First-principles data

At the r2SCAN+D3(BJ) level, a sheet of HfZrSe2Te2 (space group Pm) (1 layer) shows a ΔH$_{f}$ of -1.2 eV per atom.

At the r2SCAN level, Ta2AlO6 (space group P42/mnm) shows a ΔH$_{f}$ of -3.1 eV per atom.

At the LDA level, Ba$_{2}$TiMnSe$_{6}$ (space group P-3m1) (remark: not the ground state; doubtful: it includes the strain energy of another functional's geometry) shows a ΔH$_{f}$ of -1.4 eV per atom.

According to PBEsol, HfTi3Ni4Ga2Bi2 (space group C2) has a ΔH$_{f}$ of -0.5 eV per atom.

According to PET-MAD-S 1.6 (machine-learned potential), Ag8Sn3 (space group C2/m) has a ΔH$_{f}$ of 0.0 eV per atom.

According to PBEsol, Ra$_{2}$Na$_{3}$AgSi$_{2}$S$_{8}$ (space group P2) has a ΔH$_{f}$ of -1.2 eV per atom.

According to MACE-MPA-0 (machine-learned potential), Rh$_{4}$NiIn$_{5}$ (space group P4/mmm) has a ΔH$_{f}$ of -0.4 eV per atom.

At the PET-MAD-S 1.6 (machine-learned potential) level, Mg$_{4}$GaSn$_{5}$ (space group P4/mmm) shows a ΔH$_{f}$ of 0.0 eV per atom.

According to HSE06+D3(BJ), 1T-tantalum carbosulfide (remark: doubtful: it includes the strain energy of another functional's geometry) has a ΔH$_{f}$ of -1.1 eV per atom.

At the HSE06 level, ordered NiGe$_{0.25}$Si$_{0.75}$ (space group Cmc2$_{1}$) shows a ΔH$_{f}$ of -0.5 eV per atom.

At the TM level, Ta2NbVW2Mo2 (space group Cmcm) (remark: doubtful: it includes the strain energy of another functional's geometry) shows a ΔH$_{f}$ of -0.1 eV per atom.

According to SCAN, LiSr$_{4}$TaNb$_{2}$O$_{12}$ (space group I4/mmm) (remark: doubtful: it includes the strain energy of another functional's geometry) has a ΔH$_{f}$ of -3.1 eV per atom.

At the HSE06 level, Ba$_{5}$SrS$_{6}$ (space group C2/m) shows a ΔH$_{f}$ of -2.3 eV per atom.

According to PBEsol, pyrite-type zinc diselenide has a ΔH$_{f}$ of -0.3 eV per atom.

According to PBEsol+D3(BJ), a sheet of InGeS3 (space group P-31m) (1 layer) has a ΔH$_{f}$ of -0.5 eV per atom.

According to BEEF-vdW, Sc$_{4}$CSe$_{2}$S (space group I-4m2) has a ΔH$_{f}$ of -1.4 eV per atom.